Computed values

Compound, Space group, System, Functional, Remark, Result
α-Al2O3, R-3c, "point defect Au_{Al}, charge 0, spin 1, about C3 symmetry, nucleus: O with 4 Al at 1.83 to 2.00 Å, 4.21 Å from the atom with the most spin, mean of 3 alike", r²SCAN on HSE06 geometries, in a test radical the isotropic part was over 25% off the all-electron value, isotropic ¹⁷O hyperfine constant A_iso -3.22 MHz; anisotropic ¹⁷O hyperfine coupling constant b (A∥ = a + 2b) -1.00 MHz
monoclinic HfO2, P21/c, "Ba on Hf's site next to Ta on Hf's site, charge 0, spin 1/2, about C1 symmetry, nucleus: O with 2 Hf at 2.00 to 2.06 Å, 1 O at 2.04 Å and 1 Ba at 2.45 Å, 2.04 Å from the atom with the most spin", HSE06, this charge is never the stable one, isotropic ¹⁷O hyperfine constant A_iso -66.1 MHz; anisotropic ¹⁷O hyperfine coupling constant b (A∥ = a + 2b) -72.8 MHz; ¹⁷O NQCC -6.31 MHz; EFG asymmetry (Vxx − Vyy)/Vzz 0.36; atomic spin population (Voronoi partitioning) 0.429 electrons; spin-up minus spin-down s occupation in the atom's PAW sphere 0.011 electrons